Computed values

## Co5Ni3Cu2 (Pm), neutral Ni-on-Cu antisite (next to 8 Co, 2 Cu and 2 Ni), 40-atom cell
GGA-PBEsol results
remark: doubtful: it relaxed to a cell whose proportions differ from the given one's by over 8%
electronic DOS in a window of about ±0.4 eV centered on the Fermi energy: 1.082 states/eV per atom
spin polarisation near the Fermi level: -66.20 %
total spin moment per cell: 40.92 μ_B
largest local magnetic moment (spin contribution): 1.717 μ_B

## orthorhombic CNa (Immm)
r2SCAN0 results
calculated largest spacing between adjacent energy levels near the Fermi level: 5.671 eV
calculated gap between the highest occupied and lowest unoccupied levels: 5.671 eV

## orthorhombic Al5Co2Ni2Ru (010) (Amm2), slab thickness = 8.0 Å
vdW-DF2 results
magnetic moment per atom: 0.00 Bohr magnetons per atom

## tetragonal CePdSb2 (P4/nmm), neutral vacant Pd site (VPd), supercell of 32 atoms
HSE results
electronic DOS in a window of about ±0.4 eV centered on the Fermi energy: 0.721 states/eV per atom

## triclinic LaPt5Sb (P-1), neutral Sb antisite on the Pt site (SbPt) (site 1 of 5), 42 atoms per supercell, pure elements as reference
r2SCAN+rVV10 results
remark: doubtful: it includes the strain energy of another functional's geometry
E_form: -0.15 eV

## Sn8Se5S3 (P1)
r2SCAN+rVV10 results
average distance between Se and its 3 nearest neighbours: 2.772 Å

## CuNi, (001)-cut slab, approximately 8 Å in thickness, {10-11}-oriented in the parent hexagonal frame, platinum in place of the outermost copper
GGA-PBEsol results
remark: doubtful: the cells may differ in a second way, such as a distortion that only some of them made, so their differences needn't come from the stated change
mean nearest-neighbour (NN) spacing: 2.443 Å
geometric thickness (center to center of the outermost atoms): 6.279 Å
dNN between a substituted site and the rest of the film: 2.447 Å

## tetragonal AgAl4Au3La2 (P-4m2), neutral Au antisite on the Al site (AuAl) (site 2 of 3), supercell of 30 atoms
HSEsol results
electronic DOS in a window of about ±0.4 eV centered on the Fermi energy: 0.467 states/eV per atom

## CaHfV2O8 (I-4m2), (100) surface, 7.0 Å film
GGA-PBEsol results
electron affinity (EA): 4.69 eV

## V2W (I4/mmm), neutral W vacancy, 27-atom cell, V-rich
DFT-LDA results
remark: doubtful: it includes the strain energy of another functional's geometry
E_form: 3.70 eV

## rhombohedral IrKS2 (11-20) (R-3m), slab thickness = 7.4 Å
DFT-LDA results
VBM depth below vacuum: 3.76 eV

## BeSb2Sn, (110)-cut slab, about 11 Å thick, orientation given in the ordered crystal's axes, with bismuth in place of the outermost antimony
r²SCAN results
workfunction: 4.30 eV